HSE06 predicts that LaIr2P2 [#139] (under 6 GPa) has a near-Fermi-level density of states (DOS, window half-width ≈ 0.2 eV) of 0.421 states/eV per atom.
WC predicts that MgTa2Sn [#123] has a near-Fermi-level density of states (DOS, window half-width ≈ 0.2 eV) of 0.414 states/eV per atom and a Fermi velocity averaged over the Fermi surface of 4.597 10⁵ m/s.
BLYP predicts that MgPtZn [Amm2] has a near-Fermi-level density of states (DOS, window half-width ≈ 0.2 eV) of 0.347 states/eV per atom.
HSE06 gives BaPtGa [#194] (at the lattice parameters of SrPtGa) a near-Fermi-level density of states (DOS, window half-width ≈ 0.2 eV) of 0.610 states/eV per atom.
MS-B86bl predicts that SnGe5 [#156] (under 1.5 GPa) has a near-Fermi-level density of states (DOS, window half-width ≈ 0.2 eV) of 0.039 states/eV per atom.
r2SCAN+rVV10 predicts that Ga5NAs4 [#160] has a near-Fermi-level density of states (DOS, window half-width ≈ 0.2 eV) of 0.056 states/eV per atom.
r2SCAN+D3(BJ)-ATM predicts that LiHf4InC2 [#187] has a near-Fermi-level density of states (DOS, window half-width ≈ 0.2 eV) of 0.492 states/eV per atom.
LDA (VWN) predicts that Mn3Rh [Pm-3m] (+2.25% biaxial strain in the (001) plane, other dimensions held) has a near-Fermi-level density of states (DOS, window half-width ≈ 0.2 eV) of 1.552 states/eV per atom, a Fermi velocity averaged over the Fermi surface of 2.975 10⁵ m/s and a largest single-site spin moment (m_max) of 0.000 Bohr magnetons. In experiments on unstrained Mn3Rh (phase not stated), the ordered moment is 3.6 μB (for Mn, 77 K, neutron diffraction).
HSE06 predicts that MgScCu [#63] has a near-Fermi-level density of states (DOS, window half-width ≈ 0.2 eV) of 0.487 states/eV per atom.
HSE06 gives CaAlGa3 [#119] a near-Fermi-level density of states (DOS, window half-width ≈ 0.2 eV) of 0.188 states/eV per atom.
PBEsol predicts that CsBiN [C2/m] (+1% biaxial strain in the (010) plane) has a near-Fermi-level density of states (DOS, window half-width ≈ 0.2 eV) of 0.554 states/eV per atom, an E_strain of 0.431 meV atom⁻¹ and an average in-plane stress (tensile positive) of 0.178 GPa.
r2SCAN predicts that InPd [#194] (at the lattice parameters of InCu) has a near-Fermi-level density of states (DOS, window half-width ≈ 0.2 eV) of 0.337 states/eV per atom and a Fermi velocity averaged over the Fermi surface of 9.570 10⁵ m/s.
BLYP predicts that Li2Hg2PSb [#160] (under uniaxial strain of -1.5% in the [1-100] direction, other dimensions fixed) has a near-Fermi-level density of states (DOS, window half-width ≈ 0.2 eV) of 0.098 states/eV per atom.
WC predicts that YPd2Al [P63/mmc] (+2.25% shear strain between [11-20] and [1-100]) has a near-Fermi-level density of states (DOS, window half-width ≈ 0.2 eV) of 0.567 states/eV per atom.
TASK predicts that Co4PtAl5 [P4/mmm] (+2.25% shear strain between [110] and [001]) has a near-Fermi-level density of states (DOS, window half-width ≈ 0.2 eV) of 0.268 states/eV per atom.
WC predicts that C40 VSi2 [#180] has a near-Fermi-level density of states (DOS, window half-width ≈ 0.2 eV) of 0.581 states/eV per atom.